Computed values

| crystal | symmetry | functional | result |
|---|---|---|---|
| IrMnSi | No. 189 | r²SCAN | imaginary dielectric function ε_2 (interband only) at 0.5 eV 26; imaginary dielectric function ε_2 (interband only) at 0.75 eV 28; imaginary dielectric function ε_2 (interband only) at 1 eV 20; imaginary dielectric function ε_2 (interband only) at 1.25 eV 26; imaginary dielectric function ε_2 (interband only) at 1.5 eV 27; imaginary dielectric function ε_2 (interband only) at 2 eV 15 |
| TiSiTe | No. 129 | r²SCAN+rVV10 | imaginary dielectric function ε_2 (interband only) at 0.5 eV 22; imaginary dielectric function ε_2 (interband only) at 0.75 eV 9.3; imaginary dielectric function ε_2 (interband only) at 1 eV 12; imaginary dielectric function ε_2 (interband only) at 1.25 eV 13; imaginary dielectric function ε_2 (interband only) at 1.5 eV 14; imaginary dielectric function ε_2 (interband only) at 2 eV 16 |
| In2RhNi | No. 123 | r²SCAN | imaginary dielectric function ε_2 (interband only) at 0.5 eV 47; imaginary dielectric function ε_2 (interband only) at 0.75 eV 16; imaginary dielectric function ε_2 (interband only) at 1 eV 11; imaginary dielectric function ε_2 (interband only) at 1.25 eV 10; imaginary dielectric function ε_2 (interband only) at 1.5 eV 12; imaginary dielectric function ε_2 (interband only) at 2 eV 11 |
| ZnPd6Sb | No. 123 | r²SCAN | imaginary dielectric function ε_2 (interband only) at 3 eV 13; imaginary dielectric function ε_2 (interband only) at 5 eV 5.8 |
| Cd2PdLi | No. 225 | r²SCAN | imaginary dielectric function ε_2 (interband only) at 3 eV 7.0; imaginary dielectric function ε_2 (interband only) at 5 eV 2.6 |
| CoSr2O4 | No. 139 | r²SCAN+U | imaginary dielectric function ε_2 (interband only) at 0.5 eV 2.9; imaginary dielectric function ε_2 (interband only) at 0.75 eV 1.4; imaginary dielectric function ε_2 (interband only) at 1 eV 1.4; imaginary dielectric function ε_2 (interband only) at 1.25 eV 0.94; imaginary dielectric function ε_2 (interband only) at 1.5 eV 2.1; imaginary dielectric function ε_2 (interband only) at 2 eV 6.0 |
| La2NiAl | R3m | r²SCAN | imaginary dielectric function ε_2 (interband only) at 3 eV 12; imaginary dielectric function ε_2 (interband only) at 5 eV 4.8 |
| Zn2La8Ge | No. 12 | r²SCAN | imaginary dielectric function ε_2 (interband only) at 0.5 eV 89; imaginary dielectric function ε_2 (interband only) at 0.75 eV 67; imaginary dielectric function ε_2 (interband only) at 1 eV 52; imaginary dielectric function ε_2 (interband only) at 1.25 eV 43; imaginary dielectric function ε_2 (interband only) at 1.5 eV 35; imaginary dielectric function ε_2 (interband only) at 2 eV 23 |
| Bi2Zr3HfAs2 | No. 156 | r²SCAN | imaginary dielectric function ε_2 (interband only) at 0.5 eV 57; imaginary dielectric function ε_2 (interband only) at 0.75 eV 41; imaginary dielectric function ε_2 (interband only) at 1 eV 33; imaginary dielectric function ε_2 (interband only) at 1.25 eV 27; imaginary dielectric function ε_2 (interband only) at 1.5 eV 20; imaginary dielectric function ε_2 (interband only) at 2 eV 17 |
| Rh4Hf3 | No. 148 | r²SCAN | imaginary dielectric function ε_2 (interband only) at 0.5 eV 72; imaginary dielectric function ε_2 (interband only) at 0.75 eV 51; imaginary dielectric function ε_2 (interband only) at 1 eV 35; imaginary dielectric function ε_2 (interband only) at 1.25 eV 27; imaginary dielectric function ε_2 (interband only) at 1.5 eV 27; imaginary dielectric function ε_2 (interband only) at 2 eV 19 |
| LaAg3Al2 | Cmcm | r²SCAN | imaginary dielectric function ε_2 (interband only) at 0.5 eV 58; imaginary dielectric function ε_2 (interband only) at 0.75 eV 41; imaginary dielectric function ε_2 (interband only) at 1 eV 39; imaginary dielectric function ε_2 (interband only) at 1.25 eV 26; imaginary dielectric function ε_2 (interband only) at 1.5 eV 26; imaginary dielectric function ε_2 (interband only) at 2 eV 18 |
| GeTeSe | No. 11 | r²SCAN+rVV10 | imaginary dielectric function ε_2 (interband only) at 3 eV 15; imaginary dielectric function ε_2 (interband only) at 5 eV 9.0 |
| HfMg | No. 166 | r²SCAN | imaginary dielectric function ε_2 (interband only) at 0.5 eV 65; imaginary dielectric function ε_2 (interband only) at 0.75 eV 35; imaginary dielectric function ε_2 (interband only) at 1 eV 26; imaginary dielectric function ε_2 (interband only) at 1.25 eV 38; imaginary dielectric function ε_2 (interband only) at 1.5 eV 32; imaginary dielectric function ε_2 (interband only) at 2 eV 25 |
| GaZn3Pd4Sr2 | No. 115 | r²SCAN | imaginary dielectric function ε_2 (interband only) at 0.5 eV 83; imaginary dielectric function ε_2 (interband only) at 0.75 eV 56; imaginary dielectric function ε_2 (interband only) at 1 eV 42; imaginary dielectric function ε_2 (interband only) at 1.25 eV 28; imaginary dielectric function ε_2 (interband only) at 1.5 eV 20; imaginary dielectric function ε_2 (interband only) at 2 eV 12 |
| Ag2MgLa3 | No. 123 | r²SCAN | imaginary dielectric function ε_2 (interband only) at 0.5 eV 61; imaginary dielectric function ε_2 (interband only) at 0.75 eV 35; imaginary dielectric function ε_2 (interband only) at 1 eV 25; imaginary dielectric function ε_2 (interband only) at 1.25 eV 25; imaginary dielectric function ε_2 (interband only) at 1.5 eV 23; imaginary dielectric function ε_2 (interband only) at 2 eV 13 |
| Sn5Ga | No. 65 | r²SCAN | imaginary dielectric function ε_2 (interband only) at 0.5 eV 121; imaginary dielectric function ε_2 (interband only) at 0.75 eV 55; imaginary dielectric function ε_2 (interband only) at 1 eV 32; imaginary dielectric function ε_2 (interband only) at 1.25 eV 25; imaginary dielectric function ε_2 (interband only) at 1.5 eV 29; imaginary dielectric function ε_2 (interband only) at 2 eV 28 |
| ZrNiAl3 | P21/m | r²SCAN | imaginary dielectric function ε_2 (interband only) at 0.5 eV 41; imaginary dielectric function ε_2 (interband only) at 0.75 eV 32; imaginary dielectric function ε_2 (interband only) at 1 eV 28; imaginary dielectric function ε_2 (interband only) at 1.25 eV 26; imaginary dielectric function ε_2 (interband only) at 1.5 eV 27; imaginary dielectric function ε_2 (interband only) at 2 eV 21 |
| Ir5CrTi6 | No. 65 | r²SCAN | imaginary dielectric function ε_2 (interband only) at 0.5 eV 44; imaginary dielectric function ε_2 (interband only) at 0.75 eV 28; imaginary dielectric function ε_2 (interband only) at 1 eV 28; imaginary dielectric function ε_2 (interband only) at 1.25 eV 29; imaginary dielectric function ε_2 (interband only) at 1.5 eV 28; imaginary dielectric function ε_2 (interband only) at 2 eV 36 |
| Ga3Pt2Y | No. 191 | r²SCAN | imaginary dielectric function ε_2 (interband only) at 0.5 eV 86; imaginary dielectric function ε_2 (interband only) at 0.75 eV 38; imaginary dielectric function ε_2 (interband only) at 1 eV 25; imaginary dielectric function ε_2 (interband only) at 1.25 eV 12; imaginary dielectric function ε_2 (interband only) at 1.5 eV 12; imaginary dielectric function ε_2 (interband only) at 2 eV 11 |
| AgZrSc2 | No. 44 | r²SCAN | imaginary dielectric function ε_2 (interband only) at 3 eV 9.5; imaginary dielectric function ε_2 (interband only) at 5 eV 4.3 |
| Al4Zr3C6 | No. 166 | r²SCAN | imaginary dielectric function ε_2 (interband only) at 3 eV 7.0; imaginary dielectric function ε_2 (interband only) at 5 eV 7.0 |
| Ga2Au5Ba | No. 71 | r²SCAN | imaginary dielectric function ε_2 (interband only) at 3 eV 6.4; imaginary dielectric function ε_2 (interband only) at 5 eV 6.5 |
| ZnNi3La4 | No. 25 | r²SCAN | imaginary dielectric function ε_2 (interband only) at 3 eV 12; imaginary dielectric function ε_2 (interband only) at 5 eV 4.7 |
| CrB-type ScSi | - | r²SCAN | imaginary dielectric function ε_2 (interband only) at 3 eV 15; imaginary dielectric function ε_2 (interband only) at 5 eV 12 |